- AgCuAlInTe4 [I-4, #82]: HSEsol volume 29.6 Å³ per atom
- Sc3RhGa2 [P4/mmm]: PET-OMAD-S (machine-learned potential) volume 17.5 Å³ per atom
- CoRe2O8 [P-3m1]: r2SCAN+rVV10 volume 15.0 Å³ per atom
- ZrTi2SnSe8 [P2/m, #10]: optPBE-vdW volume 25.3 Å³ per atom
- Ba6ZnHg2In3 [Immm, #71]: PBEsol volume 35.0 Å³ per atom
- SmPt2Ge2 [P4/nmm, #129]: PET-OMat-S (machine-learned potential) volume 19.1 Å³ per atom
- Mg4La4Zn3CdIn4 [P-43m, #215]: PET-MAD-S 1.6 (machine-learned potential) volume 24.5 Å³ per atom
- Pd2GeO6 [C2/m]: SevenNet-0+D3(BJ) (machine-learned potential) volume 12.5 Å³ per atom